Calculated properties

[binary-encounter-Bethe (BEB) theory on Hartree-Fock orbitals with an ωB97M-V threshold] gaseous N2, name: nitrogen (remark: not checked against measurements; its ionization threshold is unsure): total electron-impact ionization cross section at 20 eV = 0.360 Å², total electron-impact ionization cross section at 30 eV = 1.29 Å², total electron-impact ionization cross section at 50 eV = 2.22 Å², total electron-impact ionization cross section at 70 eV = 2.56 Å², total electron-impact ionization cross section at 100 eV = 2.66 Å², total electron-impact ionization cross section at 200 eV = 2.31 Å²
[binary-encounter-Bethe (BEB) theory on Hartree-Fock orbitals with an ωB97M-V threshold] gaseous TaF5, name: tantalum pentafluoride (remark: not checked against measurements; Hartree-Fock's electronic state may differ from DFT's): total electron-impact ionization cross section at 20 eV = 0.426 Å², total electron-impact ionization cross section at 30 eV = 2.75 Å², total electron-impact ionization cross section at 50 eV = 5.50 Å², total electron-impact ionization cross section at 70 eV = 6.85 Å², total electron-impact ionization cross section at 100 eV = 7.64 Å², total electron-impact ionization cross section at 200 eV = 7.34 Å²